First-principles data

According to HSE06 hybrid DFT, a (10-10)-oriented surface of barium lanthanum ruthenium oxide Ba3LaRu2O9 (#194) (a half layer of Ba2La2 termination above O, from the bulk band edges) has an ionization energy of 2.74 eV.

According to r²SCAN+rVV10, a (110)-oriented surface of ordered Cd0.25Zn0.75Te (#215) (CdZnTe2 termination above Te, from the bulk band edges) has an ionization energy of 5.38 eV.

At the r²SCAN+rVV10 level, a (10-110)-oriented surface of TeSe2 (#166) (Se termination above Se, Te and Se, from the bulk band edges) shows an ionization energy of 5.48 eV.

According to HSE06 hybrid DFT, a (11-1)-oriented surface of potassium titanium sulfide K4Ti3S14 (#15) (K termination above S, from the bulk band edges) has an ionization energy of 4.92 eV.

At the HSE06 hybrid DFT level, the (100) surface of MgZnSe2 (Pmc21) (ending in ZnSe over MgSe, from the bulk band edges) shows an ionization energy of 6.82 eV.

According to r2SCAN meta-GGA, a (110)-oriented surface of AgPtTeO6 (#15) (PtO (out of PtTeO2) termination above a half layer of O, a half layer of O, TeO (out of PtTeO2) and O, from the bulk band edges) has an ionization energy of 6.31 eV.

According to r²SCAN+rVV10, a (110)-oriented surface of calcium tin arsenide Ca5Sn2As6 (#55) (Ca termination above As, Ca and SnAs2, from the bulk band edges) has an ionization energy of 2.25 eV.

According to r²SCAN+rVV10, a (110)-oriented surface of Cu2Al2Te3Se (#5) (Te termination above Al, from the bulk band edges) has an ionization energy of 5.18 eV.

At the HSE06 hybrid DFT level, the (0001) surface of Ba2NCl (R-3m) (ending in half a plane of Cl over Ba, from the bulk band edges) shows an ionization energy of 5.07 eV.

At the HSE06 hybrid DFT level, a (110)-oriented surface of TlHgAsS3 (#64) (Tl termination above S and 2 S, from the bulk band edges) shows an ionization energy of 5.80 eV.

According to HSE06 hybrid DFT, a (001)-oriented surface of yttrium bismuth oxide Y3BiO7 (#2) (a half layer of Bi termination above O, from the bulk band edges) has an ionization energy of 6.39 eV.

At the r2SCAN meta-GGA level, a (001)-oriented surface of silver palladium oxide Ag2PdO2 (#71) (AgO termination above Pd, from the bulk band edges) shows an ionization energy of 4.84 eV.